DFT results

Within SevenNet-0 (machine-learned potential), praseodymium oxide chloride [P4/nmm, no. 129] (+1.5% biaxial strain in the (001) plane) is found to have an E_strained − E_unstrained of 2.822 meV atom⁻¹ and a direction-averaged in-plane stress σip (positive for tension) of 1.532 GPa.

spinel dicobalt silicate (+2% uniaxial strain along [001], other dimensions held) was studied in rigid-ion Morse (force field), where its E_strained − E_unstrained equals 3.096 meV atom⁻¹ and its uniaxial normal stress (compression negative) equals 4.922 GPa.

Within DFT-PBE, a freestanding sheet of ordered MoSe0.5Te1.5 (+1% uniaxial strain along a shortest lattice vector, other dimensions held) is found to have an E_strained − E_unstrained of 0.812 meV atom⁻¹ and a σ2D (uniaxial, tensile positive) of 0.855 N/m.

Within PET-OMAD-S (machine-learned potential), ditantalum pentoxide [Cmmm, no. 65] (-1% uniaxial strain along [010]) is found to have an E_strained − E_unstrained of 1.071 meV atom⁻¹ and a uniaxial normal stress (compression negative) of -2.506 GPa.

CuCo2AlO4 [C2/m, no. 12] (+1.5% biaxial strain in the (001) plane, other dimensions held) was studied in PET-OMAD-S (machine-learned potential), where its E_strained − E_unstrained equals 6.724 meV atom⁻¹ and its direction-averaged in-plane stress σip (positive for tension) equals 7.099 GPa.

Within MACE-MPA-0 (machine-learned potential), ordered GeS0.5Te0.5 [Pm, no. 6] (+1% biaxial strain in the (001) plane) is found to have an E_strained − E_unstrained of 1.333 meV atom⁻¹ and a direction-averaged in-plane stress σip (positive for tension) of 0.815 GPa.

Within PET-OMAD-S (machine-learned potential), Ru4Cu3Al3 [C2/m, no. 12] (+3% biaxial strain in the (001) plane, other dimensions held) is found to have an E_strained − E_unstrained of 26.40 meV atom⁻¹ and a direction-averaged in-plane stress σip (positive for tension) of 10.21 GPa.

ordered Hf0.75Zr0.25O2 [P-4m2, no. 115] (-1% biaxial strain in the (100) plane) was studied in PET-MAD-S 1.6 (machine-learned potential), where its E_strained − E_unstrained equals 2.077 meV atom⁻¹ and its direction-averaged in-plane stress σip (positive for tension) equals -3.155 GPa.

Within DFT-PBEsol, 2H-gallium monoarsenide (+1.5% uniaxial strain along [0001], other dimensions held) is found to have an E_strained − E_unstrained of 2.364 meV atom⁻¹ and a uniaxial normal stress (compression negative) of 2.194 GPa.

In4PAsSb2 [Cm] (+3% biaxial strain in the (001) plane, other dimensions held) was studied in DFT-PBEsol, where its E_strained − E_unstrained equals 18.16 meV atom⁻¹ and its direction-averaged in-plane stress σip (positive for tension) equals 2.979 GPa.

ordered Ta0.8Nb0.2N [Amm2, no. 38] (-1% biaxial strain in the (001) plane) was studied in CHGNet 0.3.0 (machine-learned potential), where its E_strained − E_unstrained equals 2.448 meV atom⁻¹ and its direction-averaged in-plane stress σip (positive for tension) equals -4.242 GPa.

Within SevenNet-l3i5+D3(BJ) (machine-learned potential), Cs2CdZnO3 [Pc, no. 7] (+1% biaxial strain in the (100) plane) is found to have an E_strained − E_unstrained of 1.225 meV atom⁻¹ and a direction-averaged in-plane stress σip (positive for tension) of 1.005 GPa.